Ni3La2As (No. 69) by r²SCAN → intensity reflection coefficient at 450 nm 51 %, intensity reflection coefficient at 550 nm 55 %, intensity reflection coefficient at 633 nm 60 %, intensity reflection coefficient at 650 nm 60 %
PdAg3F8 (No. 166) by r²SCAN → intensity reflection coefficient at 450 nm 14 %, intensity reflection coefficient at 550 nm 19 %, intensity reflection coefficient at 633 nm 17 %, intensity reflection coefficient at 650 nm 20 %
RhMg2Ca6 (No. 225) by r²SCAN → intensity reflection coefficient at 450 nm 55 %, intensity reflection coefficient at 550 nm 68 %, intensity reflection coefficient at 633 nm 74 %, intensity reflection coefficient at 650 nm 75 %
Pd3MgH (No. 221) by r²SCAN → intensity reflection coefficient at 450 nm 53 %, intensity reflection coefficient at 550 nm 54 %, intensity reflection coefficient at 633 nm 54 %, intensity reflection coefficient at 650 nm 54 %
Pt3PdBa4 (No. 25) by r²SCAN → intensity reflection coefficient at 450 nm 42 %, intensity reflection coefficient at 550 nm 43 %, intensity reflection coefficient at 633 nm 42 %, intensity reflection coefficient at 650 nm 42 %
Al4Au3PtCa2 (No. 115) by r²SCAN → intensity reflection coefficient at 450 nm 64 %, intensity reflection coefficient at 550 nm 64 %, intensity reflection coefficient at 633 nm 69 %, intensity reflection coefficient at 650 nm 71 %
Be17Zr2 (No. 166) by r²SCAN → intensity reflection coefficient at 450 nm 48 %, intensity reflection coefficient at 550 nm 52 %, intensity reflection coefficient at 633 nm 53 %, intensity reflection coefficient at 650 nm 53 %
Ga4Ir4LaCa (No. 123) by r²SCAN → intensity reflection coefficient at 450 nm 48 %, intensity reflection coefficient at 550 nm 48 %, intensity reflection coefficient at 633 nm 51 %, intensity reflection coefficient at 650 nm 52 %
In2Pt7Ba3 (No. 166) by r²SCAN → intensity reflection coefficient at 450 nm 51 %, intensity reflection coefficient at 550 nm 57 %, intensity reflection coefficient at 633 nm 58 %, intensity reflection coefficient at 650 nm 58 %
GaHf4C2S (No. 187) by r²SCAN → intensity reflection coefficient at 450 nm 43 %, intensity reflection coefficient at 550 nm 45 %, intensity reflection coefficient at 633 nm 51 %, intensity reflection coefficient at 650 nm 51 %
Zn5Lu4Ge6 (No. 36) by r²SCAN → intensity reflection coefficient at 450 nm 55 %, intensity reflection coefficient at 550 nm 54 %, intensity reflection coefficient at 633 nm 51 %, intensity reflection coefficient at 650 nm 51 %
GaAuSc (No. 187) by r²SCAN → intensity reflection coefficient at 450 nm 40 %, intensity reflection coefficient at 550 nm 52 %, intensity reflection coefficient at 633 nm 55 %, intensity reflection coefficient at 650 nm 55 %
LaNiSi3 (Cmmm) by r²SCAN → intensity reflection coefficient at 450 nm 45 %, intensity reflection coefficient at 550 nm 51 %, intensity reflection coefficient at 633 nm 53 %, intensity reflection coefficient at 650 nm 53 %
CuPtNbMg (No. 216) by r²SCAN → intensity reflection coefficient at 450 nm 49 %, intensity reflection coefficient at 550 nm 56 %, intensity reflection coefficient at 633 nm 62 %, intensity reflection coefficient at 650 nm 62 %
V4WFe (P4/mmm) by r²SCAN → intensity reflection coefficient at 450 nm 55 %, intensity reflection coefficient at 550 nm 58 %, intensity reflection coefficient at 633 nm 59 %, intensity reflection coefficient at 650 nm 59 %
Cu3PtHf2 (No. 99) by r²SCAN → intensity reflection coefficient at 450 nm 45 %, intensity reflection coefficient at 550 nm 46 %, intensity reflection coefficient at 633 nm 46 %, intensity reflection coefficient at 650 nm 46 %
InAuAg (No. 129) by r²SCAN → intensity reflection coefficient at 450 nm 67 %, intensity reflection coefficient at 550 nm 69 %, intensity reflection coefficient at 633 nm 78 %, intensity reflection coefficient at 650 nm 80 %
InHg2Au2PdLa3 (No. 38) by r²SCAN → intensity reflection coefficient at 450 nm 46 %, intensity reflection coefficient at 550 nm 53 %, intensity reflection coefficient at 633 nm 61 %, intensity reflection coefficient at 650 nm 63 %
LaZr3 (P4/mmm) by r²SCAN → intensity reflection coefficient at 450 nm 63 %, intensity reflection coefficient at 550 nm 64 %, intensity reflection coefficient at 633 nm 68 %, intensity reflection coefficient at 650 nm 69 %
CuRu4Y5 (No. 123) by r²SCAN → intensity reflection coefficient at 450 nm 37 %, intensity reflection coefficient at 550 nm 52 %, intensity reflection coefficient at 633 nm 49 %, intensity reflection coefficient at 650 nm 50 %
AuNbTi2 (No. 123) by r²SCAN → intensity reflection coefficient at 450 nm 52 %, intensity reflection coefficient at 550 nm 55 %, intensity reflection coefficient at 633 nm 60 %, intensity reflection coefficient at 650 nm 61 %
PtPdMgY (No. 216) by r²SCAN → intensity reflection coefficient at 450 nm 39 %, intensity reflection coefficient at 550 nm 67 %, intensity reflection coefficient at 633 nm 70 %, intensity reflection coefficient at 650 nm 70 %
MgRh2Si2 (I4/mmm) by r²SCAN → intensity reflection coefficient at 450 nm 50 %, intensity reflection coefficient at 550 nm 56 %, intensity reflection coefficient at 633 nm 54 %, intensity reflection coefficient at 650 nm 53 %
IrLa2Ca2 (No. 123) by r²SCAN → intensity reflection coefficient at 450 nm 44 %, intensity reflection coefficient at 550 nm 55 %, intensity reflection coefficient at 633 nm 59 %, intensity reflection coefficient at 650 nm 58 %
AlCoNi2 (No. 216) by r²SCAN → intensity reflection coefficient at 450 nm 53 %, intensity reflection coefficient at 550 nm 54 %, intensity reflection coefficient at 633 nm 66 %, intensity reflection coefficient at 650 nm 67 %
AgRuSr2N (No. 123) by r²SCAN → intensity reflection coefficient at 450 nm 50 %, intensity reflection coefficient at 550 nm 48 %, intensity reflection coefficient at 633 nm 51 %, intensity reflection coefficient at 650 nm 52 %
Zr5SiBi3 (P63/mcm) by r²SCAN → intensity reflection coefficient at 450 nm 45 %, intensity reflection coefficient at 550 nm 51 %, intensity reflection coefficient at 633 nm 54 %, intensity reflection coefficient at 650 nm 56 %
YbAl2Si2 (P-3m1) by r²SCAN → intensity reflection coefficient at 450 nm 48 %, intensity reflection coefficient at 550 nm 40 %, intensity reflection coefficient at 633 nm 41 %, intensity reflection coefficient at 650 nm 41 %
CuPdCa2 (No. 225) by r²SCAN → intensity reflection coefficient at 450 nm 50 %, intensity reflection coefficient at 550 nm 68 %, intensity reflection coefficient at 633 nm 76 %, intensity reflection coefficient at 650 nm 77 %
CuPtNiHf (No. 119) by r²SCAN → intensity reflection coefficient at 450 nm 53 %, intensity reflection coefficient at 550 nm 53 %, intensity reflection coefficient at 633 nm 53 %, intensity reflection coefficient at 650 nm 54 %
Ag3RhSr4 (No. 25) by r²SCAN → intensity reflection coefficient at 450 nm 51 %, intensity reflection coefficient at 550 nm 57 %, intensity reflection coefficient at 633 nm 55 %, intensity reflection coefficient at 650 nm 54 %
Al8Ag4CaSi (No. 99) by r²SCAN → intensity reflection coefficient at 450 nm 63 %, intensity reflection coefficient at 550 nm 50 %, intensity reflection coefficient at 633 nm 43 %, intensity reflection coefficient at 650 nm 42 %